Task: estimate the transition-state theory on ωB97M-V//r2SCAN+rVV10 result for the reaction O-H* + Hf(MeCp)2Me2 → O-Hf(MeCp)2Me* + CH4 (Hf(MeCp)2Me2 = dimethylbis(methylcyclopentadienyl)hafnium) at a full inhibitor layer of (dimethylamino)trimethylsilane (bound by SiMe3(NMe2) + H* → SiC3H9* + C2H7N; 2.5 per nm²) on a-HfO2 with a surface OH coverage of 6.7 per nm² (1.19 nm² periodic slab, gas held at 10 Pa) (remark: not checked against measurements; a surface atom is drawn up, over an unknown barrier; one patch of a glass that a learned potential made; with estimated vibrations).
Answer: −kB d ln k_des/d(1/T) of the gaseous product at 250 °C 0.15 eV and log10(k_des/s⁻¹) of the gaseous product at 250 °C 11.5

Task: estimate the transition-state theory on HSE06-D3(BJ)//r2SCAN+rVV10 result for the reaction N-H* + HfCl4 → N-HfCl3* + HCl at a full inhibitor layer of methanesulfonic acid (bound by MeSO3H + NH2* → CH3SO3* + NH3; 3.4 per nm²), less one molecule per cell, on amorphous Si3N4 surface with 4.3 NH2 nm⁻² and 4.3 NH nm⁻² (1.16 nm² periodic slab, gas held at 10 Pa) (remark: not checked against measurements; its edge-sharing tetrahedra may be unusually reactive; one patch of a glass that a learned potential made; the slab has a lower form; with estimated vibrations).
Answer: −kB d ln k_des/d(1/T) of the gaseous product at 250 °C 0.42 eV and log10(k_des/s⁻¹) of the gaseous product at 250 °C 11.7

Q: What does transition-state theory on r2SCAN+rVV10 give for the reaction O-H* + ZrCl4 → O-ZrCl3* + HCl on a-SiO2 with a surface OH coverage of 4.1 per nm² (1.45 nm² periodic slab, gas held at 10 Pa) (remark: not checked against measurements; one patch of a glass that a learned potential made; the slab has a lower form)?
A: The −kB d ln k_des/d(1/T) of the gaseous product at 250 °C is 0.42 eV, the log10(A_des / s⁻¹) for the gaseous product at 250 °C is 15.6 and the log10(k_des/s⁻¹) of the gaseous product at 250 °C is 11.6.

Task: estimate the transition-state theory on ωB97M-V//r2SCAN+rVV10 result for the reaction O-H* + HfCl4 → O-HfCl3* + HCl at a full inhibitor layer of trimethoxy(propyl)silane (bound by Si(nPr)(OMe)3 + H* → SiC5H13O2* + CH4O; 2.3 per nm²), less one molecule per cell, on hydroxylated m-ZrO2(-111), bridging OH coverage 4.5 nm⁻² (1.33 nm² periodic slab, gas held at 10 Pa) (remark: not checked against measurements; with estimated vibrations).
Answer: −kB d ln k_des/d(1/T) of the gaseous product at 250 °C 0.35 eV and log10(k_des/s⁻¹) of the gaseous product at 250 °C 11.9

Task: estimate the transition-state theory on ωB97M-V//r2SCAN+rVV10 result for the reaction Ru(tmm)(CO)3 → Ru(tmm)(CO)2* + CO (Ru(tmm)(CO)3 = tricarbonyl(trimethylenemethane)ruthenium) at a full inhibitor layer of bis(dimethylamino)dimethylsilane (bound by SiMe2(NMe2)2 + H* → SiC4H12N* + C2H7N; 1.8 per nm²), less one molecule per cell, on a-Al2O3 with a surface OH coverage of 7.2 per nm² (1.11 nm² periodic slab, gas held at 10 Pa) (remark: not checked against measurements; one patch of a glass that a learned potential made; the slab has a lower form; with estimated vibrations).
Answer: −kB d ln k_des/d(1/T) of the gaseous product at 250 °C 0.27 eV and log10(k_des/s⁻¹) of the gaseous product at 250 °C 12.0

Task: estimate the transition-state theory on HSE06-D3(BJ)//r2SCAN+rVV10 result for the reaction OH* + BuSH → SBu* + H2O (BuSH = butanethiol) on amorphous Ta2O5 with 4.7 OH per nm² (1.27 nm² cell, gas at 10 Pa) (remark: not checked against measurements; one patch of a glass that a learned potential made; the slab has a lower form).
Answer: −kB d ln k_des/d(1/T) of the gaseous product at 250 °C 0.57 eV and log10(k_des/s⁻¹) of the gaseous product at 250 °C 10.5

Task: estimate the transition-state theory on optB88-vdW//r2SCAN+rVV10 result for the reaction [C2H3O2]* + Ru(tmm)(CO)3 → [C2H3O2]Ru(tmm)(CO)2* + CO (Ru(tmm)(CO)3 = tricarbonyl(trimethylenemethane)ruthenium) at a full inhibitor layer of acetic acid (bound by AcOH → C2H3O2* + ½ H2; 7.6 per nm²) on Ru(0001) (clean surface) (1.57 nm² periodic slab, gas held at 10 Pa) (remark: not checked against measurements; with estimated vibrations).
Answer: −kB d ln k_des/d(1/T) of the gaseous product at 250 °C 0.21 eV and log10(k_des/s⁻¹) of the gaseous product at 250 °C 12.6

Task: estimate the transition-state theory on optB88-vdW//r2SCAN+rVV10 result for the reaction O-H* + MoO2Cl2 → O-MoO2Cl* + HCl at a full inhibitor layer of 3-hexyne (bound by hexyne + H* → C6H11*; 2.7 per nm²), less one molecule per cell, on a-TiO2 with a surface OH coverage of 4.1 per nm² (1.46 nm² periodic slab, gas held at 10 Pa) (remark: not checked against measurements; one patch of a glass that a learned potential made; the separated products may be too high; with estimated vibrations).
Answer: −kB d ln k_des/d(1/T) of the gaseous product at 400 °C 0.44 eV and log10(k_des/s⁻¹) of the gaseous product at 400 °C 11.7